DFT results

Task: estimate the ωB97X-D3(BJ) result for the gas-phase ligand exchange Rh(Me-amd)(CO)2 + AlCl3 → RhCl(CO)2 + Al(Me-amd)Cl2 (Me-amd: N,N'-dimethylacetamidinate).
Answer: relative entropy ΔS of the singlet TS in step 2 of 2 at 298 K and 1 bar (separated reactants as zero) -201.9 J/(mol K) and ΔZPVE (TS minus isolated reactants, singlet PES, step 2 of 2) 8.2 kJ mol⁻¹

Q: What does HISS give for the point defect Wᵢ in gallium(III) arsenide (net spin moment: 3 μB for charge +3, 2 μB for charge +2) (remark: from an extrapolated curve; such barriers missed their lab check, and real ones can be far lower)?
A: The ΔEb for electron capture, q = +3 (classical, from potential energy curves along the configuration coordinate) is 2.26 eV.

Q: What does r2SCAN+rVV10 give for iPrOH adsorbed on bare monoclinic HfO2(001) (coverage 0.95 per nm², reacted: split into C3H7O (on Hf) and H (on O), 1 O-H bond opened) (remark: the surface is metastable, as it has a lower form; other products may be lower)?
A: The ΔE_ads, reactive, from the gas phase (exothermic < 0) is -2.99 eV.

Task: estimate the optB88-vdW//rev-vdW-DF2 result for the reaction Rh(EtCp)(cod)* → Rh(cyclo[CCH2CH2CHCHCH2CH2CH])(EtCp)* + H* on Rh(211) precovered with 1.1 (EtCp) per nm² (1.78 nm² cell, cod: 1,5-cyclooctadiene) (remark: the same calculation in rev-vdW-DF2 missed its lab check on clean surfaces' barriers; DFT didn't follow the whole path; it binds differently on the clean surface).
Answer: ΔETS relative to the clean surface (gas-phase reference for both) 0.42 eV

Task: estimate the GGA-PBEsol result for the surface step with line direction [11̄0] on the (110) plane of copper (Fm3̄m) (vicinal model: unreconstructed (9 9 1̄), single-height steps, terrace width = 16.1 Å) (remark: the same calculation in r2SCAN+rVV10 missed its lab check; not converged with the slab's thickness or the k-mesh).
Answer: energy to form one repeat length of step edge 7 meV and step line energy 2.9 meV/Å

Q: What does LDA give for Hf₀.₇₅Zr₀.₂₅O₂ in the tetragonal P42/nmc structure with Ba replacing 6.25% of the cations, charge-balanced by vacancies on 3.12% of the O sites (fully relaxed, single Hf₂₃Zr₇Ba₂O₆₂ SQS) (remark: the same calculation in r2SCAN+rVV10 missed its lab check; the tetragonal cell is distorted, and is tetragonal only on average; linear only in small fields)?
A: The mean static relative permittivity at constant strain is 32.2, the smallest principal static relative permittivity, strain-clamped is 25.1, the intermediate principal static dielectric constant at constant strain is 28.5 and the largest principal static relative permittivity ε^S is 42.9.

Q: What does optB88-vdW on rev-vdW-DF2 geometries give for an ordered monolayer of the carboxylic acid C13H23F3O2 (R-COOH → RCOO* + ½ H2, R = 12,12,12-trifluorododecyl) on bare Co(0001) (3.81 molecules per nm², 1 per cell) (remark: not checked against measurements; uncertain by about 0.2 μB)?
A: The ΔM_spin of the FM slab upon adsorption is -0.1 μB per molecule.

Task: estimate the optB86b-vdW on r2SCAN geometries result for Na on Ti's site in Ti2AlC (P63/mmc) (remark: not checked against measurements; a structure wasn't relaxed in its final electronic state).
Answer: solution energy of Na relative to bulk Na and bulk Ti 4.44 eV

Task: estimate the r2SCAN+rVV10 result for the etch step (*Si)(*SiH)2Si(CH3) + H2O(g) → (*Si)(*SiH)Si(CH3)(OH) + *SiH2 (H2O breaking the Si-Si chain bond) on Si(110) with a single hydrogen atom chemisorbed on each first-layer silicon atom (in-plane cell area of 1.25 nm²).
Answer: change in outward dipole moment per cell from the initial surface to the transition state -0.06 e Å, partial atomic charge (Hirshfeld) of the reacting O in the transition structure -0.25 e, partial atomic charge (Hirshfeld) of the reacting H in the transition structure 0.01 e and outward supercell dipole with surface-bound products minus that of the starting surface 0.16 e Å

Q: What does RPBE on r2SCAN geometries give for vacancy-mediated calcium diffusion in tungsten disilicide (I4/mmm) (Si-site species + V_Si pair, chemical-potential range cut off by elemental precipitation or spontaneous vacancies, stability against other compounds not imposed) (remark: the same calculation in r2SCAN missed its lab check; may not be converged with the cell's size; diffusion in real samples may be far faster)?
A: The diffusion activation energy at the equilibrium vacancy concentration under W-rich conditions is 1.87 eV and the diffusion activation energy at the equilibrium vacancy concentration under Si-rich conditions is 2.33 eV.

Q: What does B3LYP-D4/C-PCM give for the second intermediate in the aqueous cleavage of the Si-O bond of SiF2-O in the ring SiF2O(SiH2O) (a cluster model of strained SiO2) by H3PO4 (3 further explicit waters, etchant at 1 mol/L, associative path; at this point: adduct)?
A: The distance between the central Si and the leaving O is 1.692 angstrom.

Task: estimate the PBE0-D3(BJ)/SMD//B3LYP-D4 result for the aqueous cleavage of the Si-B bond of SiH2(OH)-BH3⁻ (a cluster model of boron-doped silicon) by water (helped by NH3) (3 further explicit waters, etchant at 1 mol/L, direct path with no adduct) (remark: this method missed its lab check).
Answer: effective activation Gibbs energy at 25 °C (maximum rise above the lowest preceding minimum, reactants included) 131.2 kJ mol⁻¹ and log10 of the Eyring rate constant per bond (s⁻¹) at 25 °C and 1 M etchant -10.2

Q: What does RPBE on r2SCAN geometries give for the point defect Pt(Al) in AlTa₂C (P6₃/mmc) (remark: not checked against measurements)?
A: The solution energy of Pt relative to bulk Pt and bulk Al is -0.36 eV.

Q: What does HSE give for the In(Ge)–V(Ge) pair in germanium (net spin moment: 1 μB for charge -2, 0 μB for charge -3) (remark: it has rearranged away from the named sites; depends on the cell's size)?
A: The (−2/−3) level relative to the valence band maximum is 0.59 eV and the (−2/−3) level's depth below the conduction band minimum is 0.20 eV.

Q: What does r2SCAN+rVV10 give for the band of the symmetric C-H stretch of CH3 bonded to Si (the higher in wavenumber of 2 such; 2 modes per cell) at the reacting site after the step SiMe3(NMe2) → SiMe3* + NMe2* on bare GaN(10-10) (1.0 nm² cell) (remark: the product may have lower forms)?
A: The avg. bond length (stretching bonds) is 1.095 angstrom and the bond-projected interatomic force constant in Cartesian coordinates is 29.9 eV/Å².

Task: estimate the HISS result for an O vacancy with 2 N in place of 2 O beside it near the interface of monoclinic HfO2(001) on amorphous SiO2 (0.2 Å from interface 1 in m-HfO₂) (remark: one site in one model; involves a charge at which two N have bonded as N2 or its anion; the defect moves or rebonds away from this site; includes a wider rearrangement of the stack; the same calculation in HSE06 missed its lab check).
Answer: ε(+2/0) − E_VBM (monoclinic HfO₂) 3.30 eV

Q: What does r²SCAN give for a Zn atom (bonded to 4 O; 3.14 Å from the defect) at an O vacancy holding one H (charge +1; as H on metal; the missing O was bonded to 1 Ga and 3 Zn; nearest metals Zn at 1.8 Å, Zn at 2.0 Å, Zn at 2.3 Å, Ga at 2.9 Å and Zn at 3.4 Å) in a-InGaZnO (In:Ga:Zn = 2:1:3) (remark: such values missed their lab check; a learned potential made the glass)?
A: The ⁶⁷Zn quadrupole coupling C_Q (eQV_zz/h) is 16.0 MHz and the EFG asymmetry parameter η is 0.50.

Q: What does r²SCAN give for O dopant at an N lattice site, cation-plane coherent TB on (111), in zirconium mononitride (Fm3̄m) (remark: not checked against measurements; the reference site may not be converged)?
A: The segregation energy at the site closest to the fault plane (negative = bound) is -0.036 eV and the Δγ per 1% of sites (dilute random solution estimate) is -0.1 mJ/m².

Task: estimate the r2SCAN+rVV10 result for a Si atom (in SiH3; bonded to 3 H, and to O of the surface) of reacted Si2H6 (split into SiH3 (on Si) and H4OSi (with OH from the slab, with no bond to the surface)) on OH/H-terminated Si₀.₅Ge₀.₅(100) (OH on Si and H on Ge of each dimer, alternating sides along the row) (at a coverage of 0.82/nm²) (remark: one random arrangement of the alloy; other products may be lower).
Answer: internuclear distance of the silicon-hydrogen bond 1.48 angstrom, r(Si_ads–O_surf) 1.66 angstrom and vertical position with respect to the top non-H surface atom prior to adsorption 3.0 angstrom

Q: What does rev-vdW-DF2 give for HCN on the Al/Sc-terminated (111) surface of Al₃Sc at an initial N coverage of 12.1 atoms nm⁻² (A = 1.16 nm²) (remark: the surface itself rearranges; the layer has a lower arrangement that the search missed; may include a further rebuilding of the surface)?
A: The total net Bader charge summed over the adsorbate atoms is -2.87 e, the Δφ on adsorption is -1.00 eV and the ω_max of the adsorbate (harmonic) is 2883 cm^-1.

Q: What does PBEsol on HSE06 geometries give for the Mg(C)–N(C) pair in cubic diamond (carbon) (net charge +1, S = 1 spin state, roughly trigonal (C_3v))?
A: The total carbon spin population is 1.87 electrons, the total magnesium spin population is 0.12 electrons and the total nitrogen spin population is 0.00 electrons.

Q: What does r²SCAN give for an In atom (bonded to 6 O; 3.81 Å from the defect) at an O vacancy holding one H (charge +1; as H on metal; the missing O was bonded to 4 In; nearest metals In at 2.0 Å, In at 2.4 Å, In at 2.5 Å, In at 2.6 Å and In at 3.4 Å) in amorphous form of In₂O₃ (remark: not checked against measurements; a learned potential made the glass; without the cell's charged background, about 0.2 eV higher per unit of positive charge; with the core hole its sign may differ)?
A: The initial-state indium 1s core-electron binding energy minus its mean value in the film without defects is 0.16 eV and the In 1s BE shift (initial state only, same atom, defective minus pristine) is 0.09 eV.

Task: estimate the r2SCAN+rVV10 result for S-covered TiN(100) at a coverage of 11.2 S atoms/nm², starting from the clean surface (cell area 0.71 nm²) (remark: a rebuilt layer, which a real surface needn't reach).
Answer: number of broken back bonds per cell 16

Q: What does r2SCAN ΔSCF on r2SCAN+rVV10 geometries give for a Ta atom (in Br5Ta; bonded to 5 Br, and to O of the surface) of reacted TaBr5 (turned into Br5HOTa (with OH from the slab, with no bond to the surface)) on hydroxylated α-Al₂O₃(0001) surface with 15.3 bridging OH groups per nm² (at a coverage of 0.73/nm²) (remark: not checked against measurements; other products may be lower; less sure, as electrons probably drifted into a level that the hole pulls down; less sure for a transition metal in a compound)?
A: The XPS chemical shift of Ta 4f7/2 vs. Ta bonded to 5 Br in TaBr₅(g) is -2.54 eV and the screening term in ΔEB(Ta 4f7/2) relative to Ta bound to 5 Br in TaBr₅(g) is -0.88 eV.

Q: What does PBEsol + non-self-consistent spin-orbit coupling on rescaled r2SCAN geometries give for an unsupported (100) film with a thickness of 1.95 nm, made of AlOs (Pm3̄m) (thickness 13 atomic layers, two Al-terminated surfaces, T = 300 K, I ∥ [011]) (remark: not checked against measurements)?
A: The G_ball/W is 24.2 G₀/nm, the ballistic Landauer conductance per cross-sectional area G/A is 0.962 ×10¹⁵ S/m², the area-normalized ballistic conductance relative to bulk is 0.769 and the σ/σ_bulk (same constant τ) is 0.722.

Q: What does HSE06-D3(BJ)//r2SCAN+rVV10 give for the reaction Cr(Me2amd)* + 2 F* → Cr vacancy + CrF2(Me2amd)(g) (Me2amd = N,N'-dimethylacetamidinate) at a top Cr atom (originally bonded to 5 F) on CrF3(01-12) at its fivefold site (1.27 nm² cell) (remark: not checked against measurements; includes a rearrangement of the surface)?
A: The ΔE_des of the etch product is 6.73 eV.

Task: estimate the optB88-vdW//rev-vdW-DF2 result for the reaction Cu(CH3C(O)CHC(CH2)O)(P(CH3)3)* → Cu(P(CH3)3)* + CH3C(O)CHC(CH2)O* on Al/Cu-terminated θ-CuAl2(101) (remark: this method puts whole depositions too far uphill).
Answer: energy change of the surface reaction, each species adsorbed on its own -0.74 eV

Task: estimate the HSE06-D3(BJ) on r2SCAN+rVV10 geometries result for a parallel bilayer of MgCl2 on SnS2 in AbC BcA stacking (sites lettered from the bottom, anions in capitals, strained to a common lattice) (remark: not checked against measurements; sensitive to the layer spacing, which this method didn't relax).
Answer: stacking energy relative to AbC AbC 1.53 meV per unit cell

Task: estimate the RPBE result for interfacial diffusion of Zn at the Cu(111)/β-Si₃N₄(0001) coincidence interface (periodic interface cell with 9:1 surface cells, 0° between the lattices, Si₃N₄ strain -0.3% × -0.3%) (remark: the same calculation in r2SCAN missed its lab check; an idealized interface).
Answer: energy of substitutional Zn relative to the lowest-energy Zn configuration there 0.00 eV, energy difference between the substitutional Zn–vacancy pair on Cu sites and the most stable state of Zn there 0.58 eV and ΔE_int for Zn (interstitial or interstitialcy, relative to the most stable Zn state there) 0.30 eV

Task: estimate the rev-vdW-DF2 result for the band of the O-H stretch of weakly hydrogen-bonded OH bonded to Si (the lower in wavenumber of 2 such; one mode per cell) at the reacting site before the step O-H* + Ru(EtCp)(dmpd) → O-Ru(EtCp)* + Hdmpd (dmpd = 2,4-dimethylpentadienyl) on α-cristobalite SiO₂(101) surface with 4.9 single silanol groups per nm² (simulation cell of 1.6 nm²) (remark: not checked against measurements).
Answer: IR intensity per cell with the field normal to the surface 17 km/mol

Task: estimate the r²SCAN result for Ga_i near the amorphous SiO₂/amorphous InGaZnO₄ interface, model 2 (0.5 Å into the amorphous InGaZnO4 from interface 2, bonded to 5 O at charge +3, bonded to 1 In + 3 O at charge +1) (remark: one site in one model; shallow levels aren't counted; includes a wider rearrangement of the stack; the defect moves or rebonds away from this site; its depth differs with its charge).
Answer: only stable charge state within the gap of amorphous InGaZnO₄ 3 e

Q: What does r2SCAN+rVV10 give for the La₂O₃ (0001) facet (hexagonal phase, hydroxylated with OH, rearranged) with Br in place of OH at an areal density of 7.5 nm⁻² (cell area 1.20 nm²) (remark: a rebuilt layer, which a real surface needn't reach; from a provisional projection)?
A: The mean ICOHP of the intact La–O back bonds before modification, for surface La bonded to 1 Br of the added atoms is -3.35 eV and the ⟨ICOHP⟩ of intact La–O backbonds, after modification, surface La with 1 added Br is -3.65 eV.